[r2SCAN meta-GGA] ThRh4Zn3 (#166): mass density = 11.14 g cm⁻³, decomposition energy (negative if stable) = 33 meV per atom, cohesive energy of the solid = 4.62 eV/atom, electronic DOS g(E_F) = 0.38 per eV per atom
[r2SCAN+rVV10] Sc2BiAs (#194): mass density = 6.61 g cm⁻³, decomposition energy (negative if stable) = 14 meV per atom, cohesive energy of the solid = 4.73 eV/atom, electronic DOS g(E_F) = 0.24 per eV per atom
[r2SCAN+rVV10] AgCdAlTe3 (#122): mass density = 5.50 g cm⁻³, decomposition energy (negative if stable) = 6 meV per atom, cohesive energy of the solid = 3.04 eV/atom
[r2SCAN+rVV10] wurtz-stannite Li2CdGeO4: mass density = 4.77 g cm⁻³, decomposition energy (negative if stable) = -2 meV per atom, cohesive energy of the solid = 4.47 eV/atom